## cubic Be<sub>3</sub>Li<sub>4</sub>B<sub>3</sub> in Im-3m
DFT (r2SCAN) results
net spin moment: 0.00 μB/atom

## trigonal Ga<sub>6</sub>Ru<sub>9</sub>Fe<sub>2</sub>Ta in P-31m
DFT (r2SCAN) results
net spin moment: 0.00 μB/atom

## cubic Ga<sub>2</sub>Pd<sub>6</sub>La<sub>3</sub> in Im-3m
DFT (r2SCAN) results
remark: the magnetic order is undecided
net spin moment: 0.00 μB/atom

## orthorhombic Ta<sub>2</sub>H<sub>3</sub> in Fdd2
DFT (r2SCAN) results
net spin moment: 0.00 μB/atom

## rhombohedral MnAgSe<sub>2</sub> in R3m
DFT (r2SCAN) results
net spin moment: 1.00 μB/atom

## NaSrCaGeN3 in C2/m
r2SCANh results
net spin moment: 0.00 μB/atom

## tetragonal SnCa<sub>2</sub> in I4/mmm
DFT (r2SCAN) results
net spin moment: 0.00 μB/atom

## cubic Hg<sub>2</sub>Sc<sub>2</sub>O in Fd-3m
r2SCAN+rVV10 results
net spin moment: 0.00 μB/atom

## tetragonal AlGaMg<sub>2</sub>Li<sub>4</sub> in P-4m2
DFT (r2SCAN) results
net spin moment: 0.00 μB/atom

## O1-NiO<sub>2</sub>
r2SCAN+rVV10 results
net spin moment: 0.00 μB/atom

## rhombohedral TaScBe<sub>2</sub>O<sub>6</sub> in R-3
DFT (r2SCAN) results
net spin moment: 0.00 μB/atom

## cubic BiCaNa in F-43m
DFT (r2SCAN) results
net spin moment: 0.00 μB/atom